DFT results

half-Heusler TaCoSn (space group F-43m), (331) surface, no spin by r2SCAN+rVV10 (remark: may be polar) → E_surf 2.79 J/m^2
orthorhombic Al3InP4 (010) (space group Pmn2_1) by r2SCAN meta-GGA → E_surf 0.82 J/m^2
monoclinic WTiO4 (001) (space group P2_1/m) by r2SCAN meta-GGA → E_surf 0.64 J/m^2
monoclinic GaFe2Bi3O9 (010) (space group Cc) by r2SCAN+U (remark: perhaps lowered by a distortion) → E_surf 1.05 J/m^2
Sr3LaCu2Al2O10 (space group P21), (100) surface by r2SCAN meta-GGA → E_surf 1.25 J/m^2
In4As3P (space group Pmm2), (010) surface by r2SCAN+rVV10 → E_surf 0.71 J/m^2
Mg2Zr5O12 (space group P-1), (10-2) surface by r2SCAN meta-GGA → E_surf 1.21 J/m^2
trigonal SnGe2O6 (10-11) (space group P-31m) by r2SCAN meta-GGA → E_surf 1.33 J/m^2